{"formula": "SrCa2GeI2", "sg": "C2/m", "xc": "r2SCAN+rVV10", "shear modulus μ [GPa]": 15, "Young's modulus [GPa]": 38}
{"formula": "NaHf2Al3C3Sb2", "sg": "P63/mmc", "xc": "r²SCAN", "shear modulus μ [GPa]": 37, "Young's modulus [GPa]": 98}
{"formula": "Ti2RhGaLi2O8", "sg": "P4_32_12", "xc": "r²SCAN", "formation energy from the elements [eV atom⁻¹]": -2.47}
{"formula": "Cd3Hg2CaF12(013) surface", "sg": "Pmm2", "xc": "r2SCAN+rVV10", "specific surface energy [J/m²]": 0.57}
{"formula": "Mo3W4PdS14", "sg": "R3", "case": "H_i", "xc": "r2SCAN+rVV10, against HSE06's band edges", "position of the defect's donor level below E_CBM [eV]": 0.57, "acceptor CTL w.r.t. VBM [eV]": 1.25, "deepest defect level measured from the nearest band edge [eV]": 0.57, "formation energy of H_i⁺ at the VBM [eV]": 1.18}
{"formula": "Ba2La3As2S3", "sg": "I4/mmm", "xc": "r²SCAN", "density [g/cc]": 5.18, "energy relative to competing phases [meV/atom]": 50, "E_coh [eV atom⁻¹]": 5.21, "electronic DOS g(EF) [per eV per atom]": 0.22}
{"formula": "MnSn", "sg": "Pnma", "case": "(211) surface", "xc": "r²SCAN", "specific surface energy [J/m²]": 0.70}
{"formula": "CsAcS2", "sg": "P63/mmc", "xc": "r²SCAN", "shear modulus μ [GPa]": 19, "Young's modulus [GPa]": 49}